First-principles data

- B4 zinc oxide, V(Zn)–Ti(Zn) pair, in the lowest-energy configuration along its migration path: r2SCAN (remark: a rival form or path lies close; not checked against measurements) defect relaxation volume for q = 0 2.7 Å³
- bare W(110) surface, reaction Hf(NMe2)4 → Hf(NMe2)3* + NMe2* (Hf(NMe2)4 = tetrakis(dimethylamido)hafnium) at a full inhibitor layer of ethanol (bound by EtOH → C2H5O* + ½ H2; 6.7 per nm²), less one molecule per cell,, A = 1.48 nm², P = 10 Pa: transition-state theory on r²SCAN+rVV10 (remark: not checked against measurements; from a constrained structure, not a true saddle; the reference layer relaxed to a lower form; with estimated vibrations) log10 A (s⁻¹), reaction from the adsorbed state, 250 °C 8.2, log10 k_fwd (k_fwd in s⁻¹, adsorbed reactant) at 250 °C -19.2
- gaseous Cu(acac)(SMe2), name: (acetylacetonato)(dimethyl sulfide)copper: ωB97M-V//ωB97X-D3(BJ) cation energy change on optimisation from the neutral molecule's geometry -0.60 eV
- rutile cell of 8 TiO₂ formula units in which 1 Be and 2 Sb occupy Ti sites, relaxed to zero stress, lowest-energy configuration sampled, SG P1: r²SCAN+rVV10 (remark: not checked against measurements; the rutile cell is partly reconstructed) calculated energy band gap 2.35 eV
- non-crystalline In–Ga–Zn oxide with [In]:[Ga]:[Zn] = 1:1:2, O atom (bonded to 1 In, 1 Ga and 1 Zn; 2.84 Å from the defect) at interstitial H (charge -1; as a hydroxyl; nearest metals Ga at 2.5 Å, Zn at 2.8 Å, In at 2.9 Å, Ga at 3.0 Å and Zn at 3.3 Å): LAK on r²SCAN geometries (remark: such values missed their lab check; a learned potential made the glass; metals trap two of the electrons, and in HSE06 such forms are almost never as stable as charge +1; includes a lasting rearrangement of the glass) C_Q (e²qQ/h) of ¹⁷O 3.94 MHz
- CH3N(CH)NH2 adsorbed on Ru(0001): RPBE//rev-vdW-DF2 (remark: the same calculation in rev-vdW-DF2 missed its lab check) formation energy referenced to gas-phase CH₄, NH₃ and H₂ 3.97 eV
- unimolecular decomposition of WI₂(g) to WI(g) and I(g): ωB97M-V//ωB97X-D3(BJ) (remark: not checked against measurements) bond strength (BDE, 0 K) 3.11 eV
- TS2 structure on the Ge–O cleavage pathway of GeF₃-OGe(OH)₃ (a molecular model of GeO₂) reacting with HF in water, 3 further explicit waters, etchant at 1 mol/L, associative path; at this point: Ge-O forms: B3LYP-D4/C-PCM r(Ge–O_leaving) 1.788 Å, imaginary frequency (absolute value) 67 cm^-1, length of the partially formed Ge-O bond 2.917 Å, angle of the bond being formed to the leaving-group bond 74 degrees
- the gas-phase dissociative ionization e⁻ + Ru(acac)3 → Ru(acac)2 + acac⁺ (rearranged) + 2 e⁻, acac: acetylacetonato: B2GP-PLYP-D3(BJ)//ωB97X-D3(BJ) (remark: not checked against measurements) thermodynamic threshold (T = 0 K) 11.64 eV
- Si₀.₇₅Ge₀.₂₅(001)/SiO₂ heterostructure with the Si₀.₇₅Ge₀.₂₅ epitaxially strained to Si, O atom (bonded to 2 Si at 1.59 to 1.74 Å with an angle of 125°; 3.4 Å from the defect's centre; 1.4 Å into the amorphous SiO2 from the interface) at an O vacancy with added F (charge -1; 3.8 Å into the amorphous SiO2 from the interface) in a stack: HSE06 (remark: one small model of the interface; the alloy is an ordered stand-in) O IAO charge (ground state) -0.91 e
- H_i near the Si₃N₄/GaN interfaces (polar faces of GaN), in a-Si₃N₄, 1.8 Å from the Si₃N₄/GaN(000-1) interface (N face, interface 2), bound to 1 N for q = +1 and 1 Si for q = -1: HSE06 (remark: one site in one model; its depth differs with its charge) total spin magnetic moment (q = -1) 0.00 μ_B, minimum bond length at the H atom (H–Si bond), charge state -1 1.437 Å, IAO atomic charge of H for the defect in charge state -1 -0.17 e
- Si2N2O in Cmc21, Zn on Si's site, charge +1, spin 3/2, about C1 symmetry, nucleus: N with 2 Si at 1.74 to 1.75 Å and 1 Zn at 1.97 Å, with the most spin, mean of 2 alike: PBEsol on HSE06 geometries (remark: not fully relaxed) isotropic hyperfine parameter A_iso of ¹⁴N 7.15 MHz, nitrogen-14 anisotropic hyperfine parameter (A∥ − a)/2 8.67 MHz, ¹⁴N NQCC 2.80 MHz, net unpaired spin inside the atomic Voronoi polyhedron 0.632 electrons
- bare (001) face of TiSi₂ in the C54 structure (Strukturbericht notation), H2O adsorbed on a full inhibitor layer of (dimethylamino)trimethylsilane (bound by SiMe3(NMe2) → SiC3H9* + C2H6N*; 1.3 per nm²), 1.57 nm² surface unit cell: optB88-vdW//r²SCAN+rVV10 (remark: r2SCAN+rVV10 missed its lab check on layers' densities and losses; the slab has a lower form) adsorption energy of the intact molecule, negative when bound -0.64 eV
- adlayer of Me-amd on Si-terminated CoSi2(111), 1.49 nm² cell, Me-amd: N,N'-dimethylacetamidinate: r²SCAN+rVV10//rev-vdW-DF2 (remark: not checked against measurements; the surface itself rearranges; the thin slab's top layer has slid) ΔE_f per adsorbate at θ = 4.0 nm⁻² (ref. CH₄(g), NH₃(g), H₂(g)) 4.04 eV
- [Sn(C₂H₃O₂)(OH)₅]²⁻ dissolved in water, octahedral, singlet, ligand bound by 1 carboxyl O; ligand, in any protonation state: acetate: B3LYP-D4/C-PCM with no outer waters Sn–O_carboxyl bond distance 2.221 Å, shortest Sn–O(hydroxo) bond distance 2.057 Å, longest Sn–O(hydroxide) bond length 2.086 Å
- silver in No. 225, point defect Sn(Ag): PBEsol (remark: this method missed its lab check) ΔE_f at a hydrostatic volume change ΔV/V_0 = -1.5% 70 meV, ΔE_f at a hydrostatic volume change ΔV/V_0 = +1.5% -66 meV, E_f(ε) − E_f(0) for biaxial strain ε = -2% in the (111) plane 108 meV, E_f(ε) − E_f(0) for biaxial strain ε = +2% in the (111) plane -84 meV, change in defect formation energy at -1% strain under uniaxial stress along [100] 7 meV, change in defect formation energy at +1% strain under uniaxial stress along [100] -8 meV
- monoclinic zirconia, point defect La(Zr), charge +2, spin 3/2, about C1 symmetry, nucleus: Zr with 7 O at 2.01 to 2.35 Å, 6.66 Å from the atom with the most spin: r²SCAN on HSE06 geometries (remark: a lower, rearranged state exists; the isotropic part is numerically unsure by about 3 MHz; the isotropic part lacks core polarization; in a test radical the isotropic part was over 25% off the all-electron value) isotropic component of the ⁹¹Zr hyperfine tensor 3.80 MHz
- B2H6 adsorbed on Mo(110), with half a layer of O in threefold hollows (2×1), coverage 0.89 per nm², reacted: split into B2H5 (on Mo and O) and H (on Mo), 2 B-H bonds opened: RPBE (remark: not checked against measurements; other products may be lower) energy of reactive adsorption from the gas phase, negative for exothermic adsorption -0.13 eV
- reaction Al(C2H5)(Cp)* → Al(C2H5)* + (Cp)* on Al/Ni-terminated NiAl(110): harmonic transition-state theory on RPBE//rev-vdW-DF2 (remark: no saddle was found on the path) log10(k_1/s⁻¹), forward step, T = 200 °C 8.1, log10(k_1/s⁻¹), forward step, T = 300 °C 9.0, log10(k_1/s⁻¹), forward step, T = 400 °C 9.6, log₁₀(k_−1/s⁻¹), reverse step, per site with θ = 1 for each reacting adsorbate, T = 300 °C 10.4
- gaseous C2H3Cl, name: chloroethylene: ωB97M-V without VV10//ωB97X-D3(BJ) permanent dipole moment (PDM) 1.43 D, average static electronic dipole polarizability 6.16 Å³
- gaseous Ni(O)H⁺, triplet, rearranged, cation of: hydridooxonickel: B2GP-PLYP-D3(BJ)//ωB97X-D3(BJ) (remark: the singlet is spin-contaminated, so the true gap is probably about twice this) triplet-to-singlet electronic energy change 0.51 eV
- HCl on Si-CH₃-terminated α-cristobalite SiO₂(101) (4.9 Si-CH₃ per nm²), adsorbed as the whole molecule, 0.61 per square nanometre: RPA@PBEsol//r²SCAN+rVV10 (remark: not checked against measurements) adsorption energy, negative when adsorption is favourable -0.21 eV
- non-crystalline In–Ga–Zn oxide with [In]:[Ga]:[Zn] = 1:2:1, Zn atom (bonded to 4 O; 2.79 Å from the defect) at interstitial H (charge +1; as a hydroxyl; nearest metals Ga at 2.4 Å, Ga at 2.4 Å, Zn at 2.4 Å, Ga at 2.7 Å and Zn at 2.8 Å): LAK on r²SCAN geometries (remark: such values missed their lab check; a learned potential made the glass) ⁶⁷Zn quadrupole coupling constant (C_Q) -14.7 MHz
- Cl at the coincidence boundary between Cu (111) and Ru (0001), areal solute density 1/0.72 nm⁻², commensurate 13:12 surface cells, θ = 16.1°, ε(Ru) = -2.7%, -2.7%: RPBE (remark: the same calculation in r2SCAN missed its lab check; an idealized interface, with no sites tried inside the Ru; the conductor would break within itself first) Rice-Wang strengthening energy per solute atom (positive = strengthening, negative = embrittling), solute remaining on the Ru surface -3.36 eV